DFT results

aqueous [Ce(H₂P₂O₇)(H₂O)₇]⁺ ion, capped square antiprismatic, doublet, ligand bound by 2 phosphoryl O, protonated at phosphoryl O ×2; ligand, in any protonation state: pyrophosphate by B3LYP-D4/C-PCM with no outer waters -> minimum Ce–O(phosphoryl) bond distance 2.473 Å, longest Ce–O_phosphoryl bond length 2.520 Å, shortest Ce–O(water) distance 2.612 Å, longest Ce–O(H2O) bond 2.664 Å